Computed values

BP in Fm-3m / LDA / calculated band gap: 0.00 eV [lab value: BP (adamantine, F-43m): band gap = 2.0 eV (300 K)]
In₂SnSTe₂ in P3m1, trigonal / r²SCAN+rVV10 / calculated band gap: 0.00 eV